Simulation summary

formula & space group & method & volume [Å³/atom] \\
\hline
Fe4Pt3Mn & Pmmm & DFT (r2SCAN) & 13.9 \\
Zr5C4O & R-3m & DFT (r2SCAN) & 12.9 \\